Computed values

* α-cristobalite SiO<sub>2</sub>(101) with a surface fluorine density of 4.9 nm⁻², etch step (*O)2SiF2 + COF2(g) → (*O)SiF3 + *OCOF (COF2 breaking the Si-O back bond; once the site has reacted with 1 HF), simulation cell of 1.63 nm²: r2SCAN+rVV10 (remark: charges from the smooth valence density) total Bader charge of the atoms that came from the gas (at the transition state) -0.25 e, total Bader charge of the atoms that came from the gas (with the products adsorbed) -0.28 e
* bare (0001) surface of β-Si<sub>3</sub>N<sub>4</sub>, etch step COF2(g) → COF (on 1 N and 1 Si) + F (on 1 Si) (COF2 breaking its C-F bond), simulation cell of 1.50 nm²: r2SCAN+rVV10 (remark: the surface is metastable, as it has a lower form; charges from the smooth valence density) total Bader charge of the atoms that came from the gas (with the products adsorbed) -0.62 e
* bare (101)-oriented anatase TiO<sub>2</sub> surface, etch step COF2(g) → COF (on 1 O and 1 Ti) + F (on 1 Ti) (COF2 breaking its C-F bond), simulation cell of 1.16 nm²: r2SCAN+rVV10 (remark: charges from the smooth valence density) total Bader charge of the atoms that came from the gas (with the products adsorbed) -0.08 e
* bare AlN(10-10), etch step CH2F2(g) → CH2 (on 1 N) + 2 F (each on 1 Al) (CH2F2 breaking its C-F bond), 0.93 nm² cell: r2SCAN+rVV10 (remark: charges from the smooth valence density) total Bader charge of the atoms that came from the gas (at the transition state) -0.23 e, total Bader charge of the atoms that came from the gas (with the products adsorbed) -0.73 e
* monolayer h-BN, etch step F2(g) → F (near the surface, with no covalent bond to it) + F (on 1 B) (F2 breaking its F-F bond), simulation cell of 1.35 nm²: r2SCAN+rVV10 (remark: charges from the smooth valence density) total Bader charge of the atoms that came from the gas (at the transition state) -0.57 e
* OH-terminated 4H-SiC(0001) (one OH per surface Si atom), etch step (*C)3Si(OH) + H2O(g) → (*C)2Si(OH)2 + *CH (H2O breaking the Si-C back bond), simulation cell of 0.98 nm²: r2SCAN+rVV10 (remark: on the hexagonally stacked one of this polytype's two terraces; charges from the smooth valence density) total Bader charge of the atoms that came from the gas (with the products adsorbed) -0.89 e